Calculated properties

| Crystal | Symmetry | Case | Method | Remark | Result |
|---|---|---|---|---|---|
| V5Nb | Cmmm, No. 65 | -0.5% biaxial strain parallel to (001) | PBEsol | - | density of states within about 0.2 eV of the Fermi level 1.661 states/eV per atom; energy relative to the unstrained cell 0.586 meV/atom; mean in-plane stress, positive in tension -1.426 GPa |
| Al2PtZn2IrMn2 | P-4m2, No. 115 | - | HSE06 | - | density of states within about 0.2 eV of the Fermi level 0.282 states/eV per atom; spin polarisation near the Fermi level -12.97 %; largest spin moment on one atom 4.152 μB |
| TmCd3 | Pm-3m | - | LDA | - | density of states within about 0.2 eV of the Fermi level 4.621 states/eV per atom; mean Fermi velocity 0.945 10⁵ m/s; spin polarisation near the Fermi level -87.59 %; largest spin moment on one atom 1.251 μB |
| Hg5Cu3 | P4/mmm | - | HSE06 | doubtful: it relaxed to a cell whose proportions differ from the given one's by over 8% | density of states within about 0.2 eV of the Fermi level 0.279 states/eV per atom |
| CeLi2In | Fm-3m | - | AM05 | - | density of states within about 0.2 eV of the Fermi level 2.775 states/eV per atom; mean Fermi velocity 0.501 10⁵ m/s; spin polarisation near the Fermi level 88.67 %; largest spin moment on one atom 0.842 μB |
| Co3Ir3Ta2 | Pm, No. 6 | - | MS2 | doubtful: the cells may be in different spin or electronic states, so their differences needn't come from the stated change | density of states within about 0.2 eV of the Fermi level 0.584 states/eV per atom |
| FeCoGa | P3m1 | - | r2SCAN | - | density of states within about 0.2 eV of the Fermi level 0.652 states/eV per atom; spin polarisation near the Fermi level -43.86 %; largest spin moment on one atom 2.755 μB |
| Hf2Zr3N4 | P-3m1 | +1.5% biaxial strain in the (0001) plane | PBEsol | doubtful: the average over energy may be far from the value at the Fermi level itself, and can even change the other way | density of states within about 0.2 eV of the Fermi level 0.533 states/eV per atom |